DFT results

When amorphous silicon magnesium phosphorus oxide (Mg/(Si+Mg+P) = 0.25, P/(Si+Mg+P) = 0.23) is calculated with r2SCAN meta-GGA (remark: a learned potential made the glass), the low-frequency dielectric constant is 4.75.

When amorphous barium aluminum silicon boron oxynitride (Ba0.39Al0.33Si0.18B0.1O0.787N0.405) is calculated with r2SCAN with HSE06's shift (remark: a learned potential made the glass), the calculated E_Tauc is 3.86 eV and the refractive index n at λ = 633 nm is 1.840.

We ran a learned potential on amorphous Al0.66Mg0.23Si0.11O1.44 and found that its mass density is 2.817 g/cm^3, its total atom concentration is 83.57 atoms/nm³ and its average cation CN is 4.375.

When amorphous hafnium strontium oxynitride (Hf0.5Sr0.5O0.782N0.479) is calculated with r2SCAN+rVV10 (remark: a learned potential made the glass), the mass density is 6.820 g/cm^3, the elastic modulus is 83.9 GPa, the mean coordination of the cations is 5.54, the average bond length is 2.355 angstrom and the E_form is -2.66 eV/atom.

When amorphous Si0.73La0.27O1.87 is calculated with r2SCAN with HSE06's shift (remark: a learned potential made the glass), the refractive index n at λ = 633 nm is 1.661.

We ran r2SCAN with HSE06's shift on amorphous tin zinc gallium oxide (Zn/(Sn+Zn+Ga) = 0.38, Ga/(Sn+Zn+Ga) = 0.14) (remark: a learned potential made the glass) and found that its refractive index n at λ = 633 nm is 2.050.

When amorphous In0.64Hf0.19Si0.17O1.68 is calculated with r2SCAN+rVV10 (remark: a learned potential made the glass), the mass density is 6.575 g/cm^3, the elastic modulus is 104 GPa, the mean coordination of the cations is 5.39, the average bond length is 2.070 angstrom and the E_form is -2.40 eV/atom.

We ran r2SCAN with HSE06's shift on amorphous aluminum germanium tellurium oxide (Al/(Al+Ge+Te) = 0.23, Ge/(Al+Ge+Te) = 0.17) (remark: a learned potential made the glass) and found that its calculated E_Tauc is 3.86 eV and its refractive index n at λ = 633 nm is 1.980.

We ran r2SCAN meta-GGA on amorphous Co51Fe31B12Si6 (remark: a learned potential made the glass) and found that its mass density is 7.875 g/cm^3, its mean coordination is 12.4, its average bond length is 2.479 angstrom and its E_form is -0.0134 eV/atom.

We ran r2SCAN with HSE06's shift on amorphous gallium indium oxide (Ga0.92In0.08O1.5) (remark: a learned potential made the glass) and found that its refractive index n at λ = 633 nm is 1.918.

We ran r2SCAN meta-GGA on amorphous In63Ge18Zn14Sn5 oxide (remark: a learned potential made the glass) and found that its low-frequency dielectric constant is 14.3.

We ran r2SCAN+rVV10 on amorphous Ta0.57Si0.34Nb0.09O2.33 (remark: a learned potential made the glass) and found that its mass density is 5.726 g/cm^3, its elastic modulus is 98.3 GPa, its mean coordination of the cations is 5.08, its average bond length is 1.862 angstrom and its E_form is -2.98 eV/atom.